We ran r2SCAN+rVV10 on ScGe₂(010) on a Ru(101̄0) substrate and found that its work of separation W_sep is 4.53 J m⁻², its shortest nearest-neighbor distance across the interface is 2.39 Å and its CPD is 0.283 eV.
We ran r2SCAN+rVV10 on monolayer Sb2Te3 on Mo(110) (remark: the sheet didn't stay whole) and found that its W_ad (unrelaxed) is 2.09 J m⁻², its sheet-to-surface distance is 2.41 Å, its work function Φ of the contact is 4.67 eV and its vacuum level (VL) shift due to the added sheet is -0.330 eV.
When Pnnm Zr2Se(110) on F-43m BeTe(110) is calculated with r2SCAN+rVV10 with HSE06 band edges (remark: this method failed a lab check: a barrier's change between two metals on one substrate), the Φ_Bn is 1.10 eV and the Φ_Bp is 1.28 eV.
When BaNiF₆(101̄0)/PtS(101) is calculated with r2SCAN+rVV10 with HSE06 band edges, the E_v(film) - E_v(substrate) is -3.25 eV and the E_c(film) - E_c(substrate) is -0.833 eV.
When tetragonal BaTiO₃(100) on a Cu₂ZnSiTe₄(110) substrate is calculated with r2SCAN+rVV10, the work of separation W_sep is 0.494 J m⁻², the shortest nearest-neighbor distance across the interface is 1.91 Å and the interface dipole is -0.694 eV.
When TiS₃ (#11) is calculated with r2SCAN+rVV10, the net magnetization is 0.00 Bohr magnetons per atom.
We ran r2SCAN+rVV10 with HSE06 band edges on monolayer BiOCl stacked on monolayer WTeSe and found that its E_c(top layer) - E_c(bottom layer) is -0.766 eV.
When MnTiO₃(0001) on a SrO(100) substrate is calculated with r2SCAN+rVV10, the work of separation W_sep is 1.21 J m⁻², the shortest nearest-neighbor distance across the interface is 1.94 Å and the interface dipole is 0.0814 eV.
We ran r2SCAN+rVV10 on In(101) on a Tl(101̄0) substrate and found that its work of separation W_sep is 0.878 J m⁻², its shortest nearest-neighbor distance across the interface is 3.05 Å and its CPD is 0.375 eV.
When Pnnm RuP2(010) on P42/mnm TiO2(110) is calculated with r2SCAN+rVV10 with HSE06 band edges, the E_v(film) - E_v(substrate) is 2.06 eV and the E_c(film) - E_c(substrate) is -0.265 eV.
We ran r2SCAN+rVV10 with HSE06 band edges on R-3m KNdS2(10-14) on C2/m Ga2O3(100) (remark: 4f levels left out) and found that its E_v(film) - E_v(substrate) is 2.03 eV and its E_c(film) - E_c(substrate) is 0.934 eV.
We ran r2SCAN+rVV10 with HSE06 band edges on Pmn21 AgCu2PS4(110) on C2/m As2Te3(001), fit 3 and found that its E_v(film) - E_v(substrate) is -0.482 eV and its E_c(film) - E_c(substrate) is 1.35 eV.